First-principles data

The reaction O-InMe2* + glycol → O-InMe(OCH2CH2OH)* + CH4 (co-reactant's ligand exchange; following O-H* + InMe3 → O-InMe2* + CH4; the grafted In is bonded to one O and one OH of the surface) on (101) face of α-cristobalite (SiO₂) bearing 4.9 single silanols (≡Si–OH) per square nanometre (1.63 nm² cell) was studied in HSE06-D3(BJ)//r2SCAN+rVV10 with a ωB97M-V cluster correction (remark: r2SCAN+rVV10 missed its lab check on barriers), where its barrier height ΔE‡ referenced to the adsorbed reactant state equals 1.28 eV, its TS energy relative to isolated reactants equals 0.16 eV and its E(TS) − E(adsorbed products) equals 1.24 eV. Within DD-r2SCAN, a N_As-V_As pair in zinc-blende gallium(III) arsenide in F-43m, cubic (net spin 0 μB at charge +1 and 1 μB at charge 0) (remark: one charge is never the lowest (negative U); such values missed their lab check) is found to have a vertical emission energy for radiative electron capture at charge state +1 of 0.07 eV, an optical ionization energy (vertical) for electron detrapping from charge 0 of 1.09 eV, a vertical emission energy for radiative hole capture at charge state 0 of 0.26 eV and an E_opt (vertical), hole photoionization to the valence band from charge +1 of 1.28 eV.